bismuth-IV [Cmce, No. 64], +1% biaxial strain in the (100) plane | GGA-PBEsol | longest Bi bond length in the first coordination shell 3.666 angstrom | strain perpendicular to the (100) plane -1.262 %
Na2Bi2SO3 [Imm2] | GGA-PBE | longest Bi bond length in the first coordination shell 2.414 angstrom